Computed values

When Ge₂O₆Zr (P3̄1m, #162) is calculated with DFT-PBEsol, the compression modulus is 225 GPa.
We ran DFT-r2SCAN on N₃Sc₂Zr (P3̄m1, #164) and found that its theoretical VBM–CBM gap is 0.00 eV.
When H₆Rb₂Si (Fm3̄m, #225) is calculated with AM05, the compression modulus is 17 GPa.
When NaTaF6 (P42/mcm) is calculated with DFT-r2SCAN (remark: without LO-TO splitting), the highest-frequency Γ mode without LO–TO splitting is 691 cm-1.
We ran DFT-PBEsol on Ca₂PtSn (P4/mmm, #123) and found that its ΔH_f is -0.76 eV per atom.
When Pb4CGe3 (P-4m2) is calculated with LAK, the DOS within ~0.2 eV of E_F is 0.225 states/eV per atom.
We ran mBEEF on AuO₈RbS₂ (P1̄, #2) and found that its ΔH_f is -1.49 eV per atom.
When ZnFeP2O7 (P1) is calculated with GAM (remark: doubtful: the cell and its end members may not have kept one structure), the alloy formation enthalpy from the C2/m parent compounds Fe₂P₂O₇ and Zn₂P₂O₇ is -10.29 meV per atom.
We ran DFT-HSE06 on CaScCu2Pb2 (P-3m1) (+1.5% biaxial strain in the (0001) plane) and found that its DOS within ~0.2 eV of E_F is 0.335 states/eV per atom and its mean in-plane normal stress in the tension-positive convention is 2.239 GPa.
When Sn3Si2Ge2C3 (Cm) is calculated with MACE-MPA-0 (machine-learned potential), the Hill-averaged shear modulus G_H is 31.63 GPa, the E_Hill is 84.03 GPa, the maximum phonon frequency at Γ (simulation cell) is 554.0 cm-1, the alloy formation enthalpy from the Cm parent compounds Sn₃Si₄C₃ and Sn₃Ge₄C₃ is 26.72 meV per atom, the polycrystalline Poisson's ratio ν (Hill average) is 0.328 and the isotropic aggregate V_P is 4.682 km s⁻¹.
We ran DFT-PBEsol on BaMnSn (P4/nmm, #129) and found that its Hill-averaged shear modulus G_H is 20.82 GPa, its E_Hill is 51.88 GPa, its maximum phonon frequency at Γ (simulation cell) is 179.1 cm-1, its largest atomic spin magnetic moment is 3.835 Bohr magnetons, its polycrystalline Poisson's ratio ν (Hill average) is 0.246 and its isotropic aggregate V_P is 3.223 km s⁻¹.
When AgLaSe₃Sr (Cmcm, #63) is calculated with PBE0, the theoretical smallest direct gap is 3.230 eV.